Ca6Al2N in I4/mmm by r2SCAN => permittivity at 633 nm (ε1) 1.4, permittivity at 633 nm (ε2) 17
GaTi₂N MAX phase by r2SCAN => permittivity at 633 nm (ε1) 6.9, permittivity at 633 nm (ε2) 22
Sr2CuZn2 in C2/m by r2SCAN => permittivity at 633 nm (ε1) -10, permittivity at 633 nm (ε2) 9.3
orthorhombic Co₂Mn in Cmcm, #63 by r2SCAN => permittivity at 633 nm (ε1) 1.2, permittivity at 633 nm (ε2) 21
La5Sn3O in P63/mcm by r2SCAN => permittivity at 633 nm (ε1) 9.3, permittivity at 633 nm (ε2) 14
monoclinic CoLa₂Ge in P2₁/m, #11 by r2SCAN => permittivity at 633 nm (ε1) 2.9, permittivity at 633 nm (ε2) 18
La2InGa2 in Cmmm by r2SCAN => permittivity at 633 nm (ε1) -0.52, permittivity at 633 nm (ε2) 22
monoclinic ScY₂CaS₄ in P2/m, #10 by r2SCAN => permittivity at 633 nm (ε1) -4.1, permittivity at 633 nm (ε2) 1.7